Q: What does PBE+D3(BJ) give for trigonal AsCl₃I₃Sb (P3, trigonal) (remark: without LO-TO splitting)?
A: The highest zone-center phonon is 272 cm⁻¹.

Task: estimate the PW91 result for fluorite-type CoSi₂ (Fm3̄m, cubic).
Answer: density of states within about 0.2 eV of the Fermi level 0.350 states/eV per atom and mean Fermi velocity 7.366 10⁵ m/s

Task: estimate the DFT (PBEsol) result for orthorhombic lanthanum molybdenum phosphide (LaMoP₃) (Ama2, orthorhombic) (under an applied pressure of 1 GPa).
Answer: lattice constant a 4.205 Å, lattice constant b 14.78 Å, lattice constant c 7.303 Å, density 4.796 g/cm³, mean distance to the nearest neighbour 2.444 Å and shortest distance from P to its first shell of neighbours 2.326 Å

Task: estimate the r²SCAN+rVV10 result for Ba2ScNbO6 (P4/mmm) (remark: doubtful).
Answer: hole mass (harmonic mean over directions) 1.644 m_e

Q: What does DFT (PBEsol) give for trigonal CSi₇ (P3m1, trigonal)?
A: The density of states within about 0.2 eV of the Fermi level is 0.109 states/eV per atom.

Task: estimate the PET-MAD-S 1.6 (machine-learned potential) result for tetragonal GeSiSn₂ (P4̄m2, tetragonal) (under an applied pressure of 1.5 GPa).
Answer: lowest optical phonon at the zone centre (negative if imaginary) 50.66 cm⁻¹

Task: estimate the PBEsol+D3(BJ) result for trigonal AlGaIn₄N₃P₃ (P3m1, trigonal) (remark: doubtful: it includes the strain energy of another functional's geometry).
Answer: formation energy -0.12 eV per atom

Task: estimate the DFT (PBE) result for hexagonal Br₂MoN₂W (P6̄m2, hexagonal).
Answer: formation energy 0.36 eV per atom

Task: estimate the DFT (PBEsol) result for cubic FeLaO₆SrTi (F4̄3m, cubic) (+0.75% uniaxial deformation along [111]).
Answer: magnetic moment 0.10 μB per atom

Task: estimate the DFT (PBE) result for rhombohedral GeHfO₆Zn₂ (R3, rhombohedral) (remark: without LO-TO splitting).
Answer: highest zone-center phonon 717 cm⁻¹

Task: estimate the r2SCAN meta-GGA result for trigonal magnesium mercury zinc oxide (MgHgZnO₃) (P3m1, trigonal).
Answer: lowest optical phonon at the zone centre (negative if imaginary) 23.49 cm⁻¹

Task: estimate the TPSS result for hexagonal hafnium niobium nitride (HfNbN₂) (P6̄m2, hexagonal).
Answer: computed band gap 0.00 eV

Q: What does r2SCAN meta-GGA give for orthorhombic F₆HgNi₃O (Cmc2₁, orthorhombic)?
A: The magnetic moment is 0.00 μB per atom.

Task: estimate the HSEsol result for trigonal SeTe₇Zr₄ (P3m1, trigonal).
Answer: computed band gap 0.00 eV

Q: What does r2SCAN meta-GGA give for InAl2N3 (Cmc21) (+1% biaxial strain in the (001) plane)?
A: The computed band gap is 2.64 eV.

Q: What does DFT (PBEsol) give for orthorhombic O₁₆Si₃Sn₉ (C222, orthorhombic) (ε_biax = -1.5% in the (001) plane)?
A: The computed smallest direct gap is 0.887 eV.